Calculated properties

Calculations on a Si dangling bond (backed by two N and one O) with B in place of the Si near the interface of Si4O5N2 on Si(001) (4.1 Å into the amorphous Si4O5N2 from interface 1) with r2SCAN meta-GGA (remark: one site in one model; not checked against measurements) yield a passivation reaction energy (negative if exothermic) exchanging atoms with α-rhombohedral B and Si (Fermi level at mid-gap of Si) of -0.82 eV.

With HISS, we obtain for a Si dangling bond (backed by two Si and one O) with B in place of the Si near the interface of La-doped HfO2/SiO2 on Si(001) (0.4 Å into the Si from interface 4, the lower (001) face of Si against SiO2) (remark: one site in one model; not checked against measurements) a passivation reaction energy (negative if exothermic) exchanging atoms with α-rhombohedral B and Si (Fermi level at mid-gap of Si) of -0.10 eV.